Q: What does rev-vdW-DF2 give for the dissociation of adsorbed (CH₃)₂NNH₂ into adsorbed CH₃N(CH₂)NH₂ and H on CO-precovered Ru(0001) (9.8 CO per nm²) (lateral cell area: 1.02 nm²) (remark: this method missed its lab check on clean surfaces' barriers; the layer rearranges into a higher form than its reference, and a lower one may exist)?
A: The activation barrier from the adsorbed reactant is 0.63 eV and the energy of the transition state less that on the clean surface, both relative to the gas is 0.35 eV.